DFT results

Task: estimate the r²SCAN result for RuSc2Ge2 (C2/m, monoclinic).
Answer: Drude plasma frequency 1.95 eV, r.m.s. Fermi speed 2.17 ×10⁵ m/s, electrical resistivity times electron MFP 31.3 ×10⁻¹⁶ Ω m², minimum plasma frequency 1.56 eV, largest principal value of ω_p 2.40 eV and resistivity scaling figure of merit ρλ for the best axis 20.3 ×10⁻¹⁶ Ω m²

Q: What does r2SCAN+rVV10 shifted to the HSE06 gap give for Sr(OH)Br·4H2O (P-1, triclinic)?
A: The direct absorption edge (α = 1 μm⁻¹) is 5.59 eV, the theoretical absorption onset relative to the band gap is 0.07 eV, the direct absorption edge (α = 10 μm⁻¹) is 6.40 eV, the absorption coefficient at 589 nm from direct transitions is 0.00 per μm and the ideal solar cell efficiency for a 0.5 μm thick absorber with direct absorption only is 0.0 %.

Task: estimate the r²SCAN result for BaSr3Au4 (Im-3m).
Answer: Ba 5p orbital occupancy per atom 6.0, Ba 5p-band center vs. E_F (occupied states) -14.12 eV, Au 5d orbital occupancy per atom 9.9 and Au 5d-band center vs. E_F (occupied states) -4.61 eV

Q: What does r²SCAN give for Sn5Cu6Yb3 (Immm, orthorhombic)?
A: The DOS at E_F is 0.66 per eV per atom.